* Ruddlesden-Popper TiSr$_{2}$O$_{4}$: r²SCAN+U calculated least direct gap 2.78 eV
* AlGePo in P-3m1, No. 164: HSE calculated least direct gap 0.88 eV, calculated band gap with spin-orbit coupling 0.57 eV
* PtSi3P2 in P1: HSE calculated least direct gap 1.71 eV
* ZnMg$_{2}$S$_{3}$ in Cc, No. 9: HSEsol calculated least direct gap 4.03 eV, density 2.73 g/cm³, energy above competing phases 51 meV/atom
* Sb$_{2}$TeSe$_{2}$ in R3m, No. 160: HSE calculated least direct gap 0.65 eV, calculated band gap with spin-orbit coupling 0.33 eV
* InMgAgTe$_{3}$ in C222$_{1}$, No. 20: HSE calculated least direct gap 1.64 eV, calculated band gap with spin-orbit coupling 1.38 eV
* Dy$_{3}$NSe$_{3}$ in Pnma, No. 62: HSE (remark: 4f levels left out) calculated least direct gap 1.90 eV
* antiperovskite Mg3AsN in Pm-3m: HSE calculated least direct gap 2.31 eV, calculated band gap with spin-orbit coupling 2.23 eV
* NbBa$_{3}$NaO$_{6}$ in R-3c, No. 167: HSE calculated least direct gap 4.64 eV, calculated band gap with spin-orbit coupling 4.64 eV
* Sr$_{4}$GeN$_{4}$ in C2/c, No. 15: HSE calculated least direct gap 2.09 eV, calculated band gap with spin-orbit coupling 1.99 eV
* ZnBa$_{2}$N$_{2}$ in I4/mmm, No. 139: HSE calculated least direct gap 1.39 eV, calculated band gap with spin-orbit coupling 1.27 eV, density 5.43 g/cm³, energy above competing phases -14 meV/atom
* Al$_{2}$HgS$_{2}$ in R-3m, No. 166: HSE calculated least direct gap 1.35 eV, calculated band gap with spin-orbit coupling 1.07 eV
* AlLiK$_{2}$P$_{2}$ in Ibam, No. 72: HSE calculated least direct gap 2.98 eV, density 2.10 g/cm³, energy above competing phases -71 meV/atom
* Bi2ZnB2O7 in Pba2: HSE calculated least direct gap 3.96 eV
* ordered KBr$_{0.5}$Cl$_{0.5}$ in R-3m, No. 166: HSE calculated least direct gap 5.86 eV
* Ti$_{8}$O$_{13}$ in R-3, No. 148: r²SCAN+U+rVV10 calculated least direct gap 1.04 eV
* TaBa$_{2}$Li$_{3}$N$_{4}$ in C2/c, No. 15: r²SCANh calculated least direct gap 3.56 eV, calculated band gap with spin-orbit coupling 3.44 eV, density 5.75 g/cm³, energy above competing phases -10 meV/atom
* Li$_{12}$Na$_{3}$CsGe$_{4}$O$_{16}$ in I4/m, No. 87: r²SCAN calculated least direct gap 4.78 eV
* MgKAsO$_{4}$ in Pc, No. 7, NM calculation: r²SCAN calculated least direct gap 4.52 eV
* AgAsTeO$_{6}$ in P-31c, No. 163: HSE calculated least direct gap 2.11 eV
* Al$_{4}$CdAs$_{4}$Se in R3m, No. 160: HSE calculated least direct gap 2.37 eV
* SbAsS$_{3}$ in Pnma, No. 62: HSE calculated least direct gap 1.39 eV
* pyrochlore-type Sc$_{2}$Si$_{2}$O$_{7}$: HSE calculated least direct gap 5.75 eV
* MgBiCsSe$_{3}$ in P2$_{1}$/m, No. 11: r²SCANh calculated least direct gap 2.63 eV, calculated band gap with spin-orbit coupling 1.79 eV, density 4.79 g/cm³, energy above competing phases 14 meV/atom
* Zn3BeSe4 in P-43m: HSE calculated least direct gap 2.99 eV, calculated band gap with spin-orbit coupling 2.85 eV
* Gd2NBr3 in P-1: HSE calculated least direct gap 4.28 eV
* Rb2CrS3 in C2/c: HSE calculated least direct gap 1.20 eV
* SnNa$_{4}$Se$_{4}$ in P-42$_{1}$c, No. 114: HSE calculated least direct gap 2.46 eV, calculated band gap with spin-orbit coupling 2.42 eV; vs measured: SnNa4Se4 (tetragonal): band gap 2.17 eV (single crystal)
* Bi2Sn2S5 in P-3m1: HSE calculated least direct gap 0.72 eV
* MgLa$_{2}$O$_{2}$Se$_{2}$ in P-4m2, No. 115: HSE calculated least direct gap 3.66 eV, calculated band gap with spin-orbit coupling 3.55 eV, density 5.36 g/cm³, energy above competing phases 48 meV/atom
* Mg$_{2}$TeO$_{5}$ in C2/c, No. 15: HSE calculated least direct gap 4.56 eV
* Bi2Ti4O11 in C2/m: HSE calculated least direct gap 4.02 eV, calculated band gap with spin-orbit coupling 3.43 eV, density 6.33 g/cm³, energy above competing phases 2 meV/atom; vs measured: Bi2Ti4O11 (C2/c): density 6.1 g/cm³ (single crystal, pycnometric); Bi2Ti4O11 (monoclinic, C2/c): optical gap 3.24 eV (powder, UV-Vis diffuse reflectance)